Simulation summary

the Fe11O12 (010) surface in P-1 (Fe3.5O3 (out of Fe4O3) termination above O, from the bulk band edges) was studied in r2SCAN+U, where its E_vac − E_VBM equals 4.0 eV. Within r2SCAN+U, the Tl4SrMn3F12 (100) surface in Im-3m (SrMn3F8 termination above F, from the bulk band edges) is found to have an electron affinity (EA) of 1.8 eV. Ba on La's site in BaLa2PtO5 in P4/mbm was studied in r2SCAN with HSE06 band edges (remark: further charges may be stable), where its zero-phonon transition energy for electron capture by the q = 0 defect equals 3.09 eV, its relaxation energy for electron capture in charge state 0 equals 0.66 eV, its average phonon energy ⟨ħω⟩ for electron trapping at a defect of charge 0 equals 70 meV, its lower-bound Huang-Rhys factor for capture of an electron by the defect with charge 0 equals 9.4, its classical barrier for electron capture by multiphonon emission at a center of charge 0 equals 2.26 eV and its PL band maximum ħω_max for radiative capture of a CBM electron in charge state 0 equals 2.44 eV. Within r2SCAN with HSE06 band edges, a substitutional Al impurity at the Ti site in Ca4TiN4 in P-1 is found to have a 300 K emission peak width (FWHM) for capture of a CBM electron by the 0 charge state of 0.47 eV. the alpha-SrMnO3 (10-11) surface in P63/mmc (SrO2 (out of SrO3) termination above Sr, from the bulk band edges) was studied in r2SCAN+U, where its E_vac − E_VBM equals 5.0 eV. Within r2SCAN+rVV10 with HSE06 band edges, a substitutional As impurity at the Se site in LaSe2 in P21/c (4e site, x = 0.5, y = 0.68, z = 0.38, in the growth limit that most favours the defect) is found to have an E_form (E_F at midgap) of 0.04 eV. Within r²SCAN, the RhCu2 (10-10) surface in P-3m1 (Cu termination above Rh) is found to have a γ_surf of 2.0 J/m^2. Within r2SCAN with HSE06 band edges, a substitutional Zr impurity at the Sc site in Y3ScO6 in Cmc21 is found to have a PL band width W(300 K) for hole capture by the 0 state of 0.67 eV.